Computed values

We ran r2SCAN+U on Ba2Cu2NiF12 (P-1) (at 300 K) and found that its frequency at which the normalised accumulated lattice thermal conductivity reaches 50% is 43 1/cm and its frequency at which the normalised accumulated lattice thermal conductivity reaches 90% is 181 1/cm.
We ran r2SCAN+SOC on electrons in GeSi3 (P-4m2) (remark: The undoped crystal's own electrons and holes change the coefficient by 10 μV/K or more up to 10¹⁸ per cm³ at 600 K and up to 10¹⁹ at 900 K, and the second set's often at heavier doping and lower temperature too. Those values hang on the gap, and on giving electrons and holes the same relaxation time. r2SCAN usually makes a gap too narrow. HSE06 gives these bands a gap of 0.89 eV) and found that its maximum power factor divided by relaxation time at 300 K with a Seebeck coefficient magnitude of at least 100 μV/K is 4.5 ×10¹⁰ W/(m K² s) and its maximum power factor divided by relaxation time at 600 K with a Seebeck coefficient magnitude of at least 100 μV/K is 29 ×10¹⁰ W/(m K² s).
When tetragonal Ag₃Ga₂AlSe₆ (I4̄) is calculated with r²SCAN, the frequency of the most intense Raman mode is 173 1/cm, the percentage contribution of the strongest mode to the total integrated Raman intensity is 61, the scattering efficiency per unit path length and solid angle of the strongest Raman peak is 4300 ×10⁻⁹ per cm per sr, the Raman scattering efficiency integrated over the whole spectrum is 7000 ×10⁻⁹ per cm per sr and the average ion-clamped dielectric constant is 7.13.
We ran r2SCAN+rVV10 on BaGdCl5 (C2/c) and found that its average phonon frequency of the Ba atoms is 79 1/cm, its average phonon frequency of the Gd atoms is 107 1/cm and its average phonon frequency of the Cl atoms is 168 1/cm.
When hexagonal NaY₃SiS₇ (P6₃) is calculated with r²SCAN, the largest component of the Pockels tensor is 2.03 pm/V, the largest product of the cubed refractive index and the Pockels coefficient is 31.5 pm/V and the maximum electro-optic figure of merit n³r/ε (ε along the field) is 1.70 pm/V.
When electrons in rhombohedral AgBi(SO₄)₂ (R3̄) is calculated with HSE06+SOC, the S at carrier concentration 1e+18 cm⁻³ and T = 300 K is -570 μV/K, the S at carrier concentration 1e+19 cm⁻³ and T = 300 K is -373 μV/K, the S at carrier concentration 1e+20 cm⁻³ and T = 300 K is -188 μV/K and the S at carrier concentration 1e+21 cm⁻³ and T = 300 K is -56 μV/K.
When monoclinic RhSbS₄ (C2/m) is calculated with r2SCAN+SOC (remark: The undoped crystal's own electrons and holes change the coefficient by 10 μV/K or more up to 10¹⁸ per cm³ at 900 K, and the second set's often at heavier doping and lower temperature too. Those values hang on the gap, and on giving electrons and holes the same relaxation time. r2SCAN usually makes a gap too narrow. HSE06 gives these bands a gap of 1.69 eV), the ni(600 K) is 2.1e+15 cm^-3 and the ni(900 K) is 2.6e+17 cm^-3.
We ran r²SCAN on monoclinic Ag₂CdSiSeS₃ (Cm) and found that its frequency of the most intense Raman mode is 337 1/cm, its percentage contribution of the strongest mode to the total integrated Raman intensity is 20, its scattering efficiency per unit path length and solid angle of the strongest Raman peak is 750 ×10⁻⁹ per cm per sr, its Raman scattering efficiency integrated over the whole spectrum is 3700 ×10⁻⁹ per cm per sr and its average ion-clamped dielectric constant is 6.16.
We ran r2SCAN+U on rhombohedral Mg₃Ni₃MnO₈ (R3̄m) (T = 600 K) and found that its κph ∥ a is 5.8 W m⁻¹ K⁻¹, its κ_lat (b axis) is 5.8 W m⁻¹ K⁻¹ and its κL,c is 7.1 W m⁻¹ K⁻¹.
We ran r2SCAN+U and HSE06 on monoclinic CuNi₂(PO₄)₂ (P2₁/c) and found that its maximum polar-mode LO frequency ωLO is 1165 1/cm.
When triclinic Y₄MgCr₃O₁₂ (P1̄) is calculated with PBEsol+U (remark: without LO-TO splitting), the top zone-centre optical mode is 683 1/cm.
We ran r2SCAN+rVV10 on orthorhombic CsEuSiS₄ (P2₁2₁2₁) and found that its mean vibrational frequency is 208 1/cm, its Debye temperature θD from the average phonon frequency is 399 K, its largest gap in the phonon spectrum is 123 1/cm, its E_ZPE is 38.6 meV/atom and its gravimetric heat capacity at constant volume (298 K) is 0.354 kJ/(kg K).